Calculated properties

When the gas-phase protolysis PtF6 + N2H4 → Pt(NH2NH)F5 + HF is calculated with r2SCAN-D4//ωB97X-D3(BJ) (remark: the same calculation in ωB97M-V missed its lab check on activation energies; strong spin-orbit coupling is left out), the TS enthalpy relative to isolated reactants (triplet surface, T = 298 K) is -151.9 kJ/mol.

We ran r2SCAN-D4//ωB97X-D3(BJ) on the gas-phase ligand exchange Al(CH3CH(CH3)O)(CH3)2 + GeH4 → AlH(CH3)2 + GeH3OCH(CH3)2 (remark: not checked against measurements; the saddle lies below the separated products) and found that its 298 K activation enthalpy for the singlet channel measured from the separated-reactant asymptote is 37.8 kJ/mol.